DFT results

an O vacancy near the interface of SiO2 on the polar faces of 4H-SiC (0.9 Å into the amorphous SiO2 from interface 1, the Si face, (0001), of 4H-SiC against SiO2, at a site bonded to 2 Si) was studied in r2SCAN meta-GGA (remark: one site in one model; a metastable level in HSE06; the same calculation in HSE06 missed its lab check), where its Fermi level above the 4H-SiC VBM at which charge states +2 and +1 have equal formation energy equals 0.31 eV.